According to RPBE, H diffusion along the coincidence interface of Rh(111) with N-terminated wurtzite AlN(000-1) (commensurate 4:3 interface supercell, rotated 30°, AlN strained -0.1%/-0.1%) (remark: the same calculation in r2SCAN missed its lab check; an idealized interface) has an activation energy Q for diffusion parallel to [-101], incl. any defect formation of 0.37 eV, an activation energy Q for diffusion parallel to [1-21], incl. any defect formation of 0.37 eV, an activation energy difference relative to bulk diffusion, along the easiest direction of 0.00 eV and a ΔQ + E_seg for the direction of lowest activation energy, with ΔQ = Qgb − Q_bulk of -0.13 eV.

According to DFT-PBEsol, intergranular diffusion of Ge along the Σ5 (310)[001] symmetrical tilt boundary in fcc Rh (remark: the same calculation in r2SCAN missed its lab check; may depend on the cell's width) has an activation energy Q for diffusion parallel to [001], incl. any defect formation of 2.05 eV, an activation energy Q for diffusion parallel to [1-30], incl. any defect formation of 1.85 eV, an activation energy difference relative to bulk diffusion, along the easiest direction of -1.60 eV and a ΔQ + E_seg for the direction of lowest activation energy, with ΔQ = Qgb − Q_bulk of -2.27 eV.

According to DFT-r2SCAN, Mg diffusion in bulk hcp Ru (remark: this method missed its lab check) has a Qd, including any defect formation of 4.90 eV.

At the DFT-r2SCAN level, Re diffusion along the coincidence interface of Rh(111) with Al-terminated α-Al2O3(0001) (matched at 3:1 surface cells, rotated by 30°, Al2O3 strained by -2.2% and -2.2%) (remark: this method missed its lab check; an idealized interface; the cell's two interfaces act on each other across the thin layer) shows an activation energy Q for diffusion parallel to [-101], incl. any defect formation of 3.76 eV and an activation energy Q for diffusion parallel to [1-21], incl. any defect formation of 3.76 eV.

At the DFT-r2SCAN level, Ag diffusion along the Cu(111)/N-terminated TiN(111) coincidence interface (commensurate 4:3 interface supercell, rotated 30°, TiN strained -2.4%/-2.4%) (remark: this method missed its lab check; an idealized interface) shows an activation energy Q for diffusion parallel to [-101], incl. any defect formation of 0.92 eV, an activation energy Q for diffusion parallel to [1-21], incl. any defect formation of 0.92 eV, an activation energy difference relative to bulk diffusion, along the easiest direction of -0.87 eV and a ΔQ + E_seg for the direction of lowest activation energy, with ΔQ = Qgb − Q_bulk of -0.89 eV.

At the rev-vdW-DF2 level, N diffusion along the coincidence interface of Ir(111) with two sheets of graphene (matched at 13:16 surface cells, rotated by 13.9°, graphene strained by -0.5% and -0.5%) (remark: the same calculation in r2SCAN missed its lab check; an idealized interface) shows an activation energy Q for diffusion parallel to [-101], incl. any defect formation of 0.90 eV, an activation energy Q for diffusion parallel to [1-21], incl. any defect formation of 0.90 eV, an activation energy difference relative to bulk diffusion, along the easiest direction of -1.16 eV and a ΔQ + E_seg for the direction of lowest activation energy, with ΔQ = Qgb − Q_bulk of -4.04 eV.

At the DFT-r2SCAN level, boundary diffusion of Th in fcc Ir along the Σ11 (113)[1-10] symmetric tilt boundary (remark: this method missed its lab check) shows an activation energy Q for diffusion parallel to [1-10], incl. any defect formation of 4.42 eV, an activation energy Q for diffusion parallel to [33-2], incl. any defect formation of 4.87 eV, an activation energy difference relative to bulk diffusion, along the easiest direction of 1.42 eV and a ΔQ + E_seg for the direction of lowest activation energy, with ΔQ = Qgb − Q_bulk of -1.51 eV.

According to DFT-r2SCAN, carbon migration along a Σ5 [001](210) symmetric tilt grain boundary of bcc-W (remark: this method missed its lab check; may depend on the cell's width) has an activation energy Q for diffusion parallel to [001], incl. any defect formation of 1.13 eV, an activation energy difference relative to bulk diffusion, along the easiest direction of -0.48 eV and a ΔQ + E_seg for the direction of lowest activation energy, with ΔQ = Qgb − Q_bulk of -3.35 eV.

According to DFT-r2SCAN, O diffusion along the coincidence interface of Ir(111) with TiN(001) (commensurate 16:11 interface supercell, rotated 4.3°, TiN strained 3.6%/0.3%) (remark: this method missed its lab check; an idealized interface) has an activation energy Q for diffusion parallel to [-101], incl. any defect formation of 1.85 eV, an activation energy Q for diffusion parallel to [1-21], incl. any defect formation of 1.85 eV, an activation energy difference relative to bulk diffusion, along the easiest direction of -1.01 eV and a ΔQ + E_seg for the direction of lowest activation energy, with ΔQ = Qgb − Q_bulk of -3.59 eV.

According to RPBE, Mo diffusion along the coincidence interface of Ru(0001) with O-terminated α-quartz SiO2(0001) (commensurate 13:4 interface supercell, rotated 13.9°, SiO2 strained -0.9%/-0.9%) (remark: the same calculation in r2SCAN missed its lab check; an idealized interface; a lower path may exist) has an activation energy Q for diffusion parallel to [2-1-10], incl. any defect formation of 3.02 eV and an activation energy Q for diffusion parallel to [01-10], incl. any defect formation of 3.02 eV.

According to DFT-r2SCAN, Re diffusion along the coincidence interface of Mo(001) with TiN(001) (commensurate 8:9 interface supercell, rotated 45°, TiN strained -0.7%/-0.7%) (remark: this method missed its lab check; an idealized interface) has an activation energy Q for diffusion parallel to [010], incl. any defect formation of 3.21 eV, an activation energy Q for diffusion parallel to [-100], incl. any defect formation of 3.21 eV, an activation energy difference relative to bulk diffusion, along the easiest direction of -1.36 eV and a ΔQ + E_seg for the direction of lowest activation energy, with ΔQ = Qgb − Q_bulk of -2.10 eV.

According to DFT-PBEsol, Al diffusion along the Σ11 (113)[1-10] symmetric tilt grain boundary in bcc Mo (remark: the same calculation in r2SCAN missed its lab check) has an activation energy Q for diffusion parallel to [1-10], incl. any defect formation of 1.87 eV, an activation energy Q for diffusion parallel to [33-2], incl. any defect formation of 2.89 eV, an activation energy difference relative to bulk diffusion, along the easiest direction of -2.40 eV and a ΔQ + E_seg for the direction of lowest activation energy, with ΔQ = Qgb − Q_bulk of -2.74 eV.

At the DFT-r2SCAN level, Ga diffusion along the Cu(111)/β-Si3N4(0001) coincidence interface (commensurate 9:1 interface supercell, rotated 0°, Si3N4 strained -0.3%/-0.3%) (remark: this method missed its lab check; an idealized interface) shows an activation energy Q for diffusion parallel to [-101], incl. any defect formation of 1.66 eV, an activation energy Q for diffusion parallel to [1-21], incl. any defect formation of 1.66 eV, an activation energy difference relative to bulk diffusion, along the easiest direction of -0.21 eV and a ΔQ + E_seg for the direction of lowest activation energy, with ΔQ = Qgb − Q_bulk of -0.36 eV.

At the RPBE level, bulk diffusion of Pt in Cu (remark: the same calculation in r2SCAN missed its lab check) shows a Qd, including any defect formation of 2.05 eV.

At the DFT-PBEsol level, Ni diffusion along the Σ3 (112)[1-10] symmetric tilt grain boundary in fcc Al (remark: the same calculation in r2SCAN missed its lab check; may depend on the cell's width) shows an activation energy Q for diffusion parallel to [11-1], incl. any defect formation of 1.43 eV, an activation energy difference relative to bulk diffusion, along the easiest direction of -0.90 eV and a ΔQ + E_seg for the direction of lowest activation energy, with ΔQ = Qgb − Q_bulk of -1.54 eV.

At the DFT-PBEsol level, N diffusion along the Σ7 (321)[-111] symmetric tilt grain boundary in bcc Ta (remark: the same calculation in r2SCAN missed its lab check) shows an activation energy Q for diffusion parallel to [-111], incl. any defect formation of 1.30 eV, an activation energy Q for diffusion parallel to [1-45], incl. any defect formation of 2.21 eV, an activation energy difference relative to bulk diffusion, along the easiest direction of -0.25 eV and a ΔQ + E_seg for the direction of lowest activation energy, with ΔQ = Qgb − Q_bulk of -0.66 eV.

At the DFT-r2SCAN level, Al diffusion along the coincidence interface of Cu(111) with W(110) (matched at 10:8 surface cells, rotated by 5.3°, W strained by -0.3% and -2.3%) (remark: this method missed its lab check; an idealized interface) shows an activation energy Q for diffusion parallel to [-101], incl. any defect formation of 1.87 eV, an activation energy Q for diffusion parallel to [1-21], incl. any defect formation of 1.77 eV, an activation energy difference relative to bulk diffusion, along the easiest direction of -0.11 eV and a ΔQ + E_seg for the direction of lowest activation energy, with ΔQ = Qgb − Q_bulk of -0.32 eV.

At the RPBE level, diffusion of Pd along the Ru(0001)–TiN(111) coincidence boundary, TiN being Ti-terminated (commensurate 16:13 interface supercell, rotated 13.9°, TiN strained 0.3%/0.3%) (remark: the same calculation in r2SCAN missed its lab check; an idealized interface) shows an activation energy Q for diffusion parallel to [2-1-10], incl. any defect formation of 3.66 eV, an activation energy Q for diffusion parallel to [01-10], incl. any defect formation of 3.66 eV, an activation energy difference relative to bulk diffusion, along the easiest direction of -0.97 eV and a ΔQ + E_seg for the direction of lowest activation energy, with ΔQ = Qgb − Q_bulk of -1.54 eV.

At the DFT-r2SCAN level, Au self-diffusion along the Σ5 (001) twist grain boundary in fcc Au (remark: this method missed its lab check) shows an activation energy Q for diffusion parallel to [310], incl. any defect formation of 0.45 eV and an activation energy Q for diffusion parallel to [-130], incl. any defect formation of 0.43 eV.

At the RPBE level, Cl diffusion along the coincidence interface of W(001) with TiN(001) (commensurate 8:9 interface supercell, rotated 45°, TiN strained -0.2%/-0.2%) (remark: the same calculation in r2SCAN missed its lab check; an idealized interface; may depend on the cell's width) shows an activation energy Q for diffusion parallel to [-100], incl. any defect formation of 2.61 eV, an activation energy difference relative to bulk diffusion, along the easiest direction of -1.26 eV and a ΔQ + E_seg for the direction of lowest activation energy, with ΔQ = Qgb − Q_bulk of -5.00 eV.

At the RPBE level, O diffusion along the Si-terminated 3C-SiC(111)/Rh(111) coincidence interface (commensurate 4:3 interface supercell, rotated 30°, SiC strained 0.7%/0.7%) (remark: the same calculation in r2SCAN missed its lab check; an idealized interface) shows an activation energy Q for diffusion parallel to [-101], incl. any defect formation of 1.71 eV, an activation energy Q for diffusion parallel to [1-21], incl. any defect formation of 1.71 eV, an activation energy difference relative to bulk diffusion, along the easiest direction of 0.38 eV and a ΔQ + E_seg for the direction of lowest activation energy, with ΔQ = Qgb − Q_bulk of -1.48 eV.

At the RPBE+D4 level, H diffusion along the coincidence interface of Ru(0001) with two sheets of graphene (matched at 13:16 surface cells, rotated by 13.9°, graphene strained by -1% and -1%) (remark: the same calculation in r2SCAN missed its lab check; an idealized interface; its electronic state is unsure; its dispersion energy is unsure) shows an activation energy Q for diffusion parallel to [2-1-10], incl. any defect formation of 0.53 eV, an activation energy Q for diffusion parallel to [01-10], incl. any defect formation of 0.53 eV, an activation energy difference relative to bulk diffusion, along the easiest direction of -0.01 eV and a ΔQ + E_seg for the direction of lowest activation energy, with ΔQ = Qgb − Q_bulk of -0.33 eV.

At the DFT-PBEsol level, Ti diffusion along the coincidence interface of Cu(111) with Ru(0001) (matched at 13:12 surface cells, rotated by 16.1°, Ru strained by -2.7% and -2.7%) (remark: the same calculation in r2SCAN missed its lab check; an idealized interface) shows an activation energy Q for diffusion parallel to [-101], incl. any defect formation of 1.65 eV, an activation energy Q for diffusion parallel to [1-21], incl. any defect formation of 1.65 eV, an activation energy difference relative to bulk diffusion, along the easiest direction of -0.32 eV and a ΔQ + E_seg for the direction of lowest activation energy, with ΔQ = Qgb − Q_bulk of -1.22 eV.